{"compound": "AlNbO₄", "space_group": "I4₁md, tetragonal", "system": "point defect Cd_Al, 1-in-6 replacement", "method": "DFT-r2SCAN", "remark": "doubtful", "substitution energy [eV]": 7.16}
{"compound": "macedonite (PbTiO₃)", "system": "point defect Lu_Ti, 1-in-8 replacement", "method": "WC", "remark": "doubtful: it includes the strain energy of another functional's geometry", "substitution energy [eV]": 1.64}
{"compound": "Hf₃VIr₁₂", "space_group": "P4/mmm, tetragonal", "system": "point defect Au_Ir (site 2 of 5), 1-in-24 replacement", "method": "r²SCAN+SOC", "remark": "doubtful: it includes the strain energy of another functional's geometry", "substitution energy [eV]": 1.22}
{"compound": "bcc W", "system": "point defect Pb_W, 1-in-54 replacement", "method": "SevenNet-0 (machine-learned potential)", "substitution energy [eV]": 2.59}
{"compound": "Zr2S", "space_group": "P-3m1", "system": "Te substituting for S, 1 in 9", "method": "MACE-MPA-0 (machine-learned potential)", "substitution energy [eV]": 2.55}
{"compound": "TiIrPt₂", "space_group": "P4/mmm, tetragonal", "system": "point defect Au_Pt, 1-in-16 replacement", "method": "DFT-PBEsol", "substitution energy [eV]": 1.02}
{"compound": "TaIr", "space_group": "Pmma, orthorhombic", "system": "point defect W_Ta (site 1 of 2), 1-in-12 replacement", "method": "DFT-HSE06", "substitution energy [eV]": 0.73}
{"compound": "Zn2TiO4", "space_group": "P4322", "system": "V substituting for Ti, 1 in 4", "method": "DFT-r2SCAN", "substitution energy [eV]": 2.21}
{"compound": "A15 Nb3Pt", "space_group": "Pm-3n", "system": "Li substituting for Nb, 1 in 24", "method": "DFT-r2SCAN", "substitution energy [eV]": 0.72}
{"compound": "MnCo₂Sn", "space_group": "Fm3̄m, cubic", "system": "point defect Rh_Co, 1-in-16 replacement", "method": "DFT-r2SCAN", "substitution energy [eV]": -0.86}
{"compound": "Zr3Cu4Si4", "space_group": "C2/m", "system": "Hf substituting for Zr (12-fold site), 1 in 9", "method": "PET-OMat-S (machine-learned potential)", "substitution energy [eV]": 0.22}
{"compound": "SrSi2-type BaSi₂", "system": "point defect Al_Si, 1-in-32 replacement", "method": "optB88-vdW", "remark": "doubtful: it includes the strain energy of another functional's geometry", "substitution energy [eV]": 0.20}
{"compound": "P₂Se", "space_group": "P2₁/m, monoclinic", "system": "point defect Si_P (next to 3 P), 1-in-16 replacement", "method": "SevenNet-0+D3(BJ) (machine-learned potential)", "substitution energy [eV]": -0.14}
{"compound": "Sc₂TiZnN", "space_group": "P2/m, monoclinic", "system": "point defect Ga_Zn, 1-in-6 replacement", "method": "DFT-HSE06", "substitution energy [eV]": -0.87}
{"compound": "In5GaP4Sb2", "space_group": "Cm", "system": "Al substituting for In (site 2 of 5), 1 in 15", "method": "DFT-HSE06", "remark": "doubtful: it includes the strain energy of another functional's geometry", "substitution energy [eV]": -0.57}
{"compound": "A15 Cr₃Pt", "space_group": "Pm3̄n, cubic", "system": "point defect Mn_Pt, 1-in-8 replacement", "method": "DFT-PBEsol", "substitution energy [eV]": 0.08}
{"compound": "Fr2ZnF4", "space_group": "I4/mmm", "system": "Cl substituting for F (next to 1 Zn), 1 in 20", "method": "GAM", "remark": "doubtful: it includes the strain energy of another functional's geometry", "substitution energy [eV]": 2.11}
{"compound": "LaNiAl", "space_group": "P21/c", "system": "Zn substituting for Al, 1 in 8", "method": "vdW-DF-C09", "remark": "doubtful: it includes the strain energy of another functional's geometry", "substitution energy [eV]": 0.61}
{"compound": "Sn₂GeSeTe₂", "space_group": "P3m1, trigonal", "system": "point defect Bi_Se (next to 6 Sn), 1-in-6 replacement", "method": "DFT-r2SCAN", "substitution energy [eV]": 1.39}
{"compound": "HfRh₄Zn₂Si", "space_group": "P4/mmm, tetragonal", "system": "point defect Sb_Si, 1-in-4 replacement", "method": "r²SCAN+SOC", "remark": "doubtful: it includes the strain energy of another functional's geometry", "substitution energy [eV]": 1.47}
{"compound": "chalcopyrite AgInTe₂", "system": "point defect I_Te, 1-in-16 replacement", "method": "DFT-r2SCAN", "remark": "doubtful", "substitution energy [eV]": 0.56}
{"compound": "YGaAl₆N₈", "space_group": "P4̄2m, tetragonal", "system": "point defect Ca_Y, 1-in-4 replacement", "method": "DFT-HSE06", "remark": "doubtful: it includes the strain energy of another functional's geometry", "substitution energy [eV]": 3.71}
{"compound": "Ba₂Ga₃Sn₅", "space_group": "C222, orthorhombic", "system": "point defect Sb_Sn (site 1 of 4), 1-in-15 replacement", "method": "DFT-r2SCAN", "substitution energy [eV]": -0.26}
{"compound": "LaPdPb", "space_group": "P31m, trigonal", "system": "point defect Sn_Pb, 1-in-9 replacement", "method": "vdW-DF2", "remark": "doubtful: it includes the strain energy of another functional's geometry", "substitution energy [eV]": -0.35}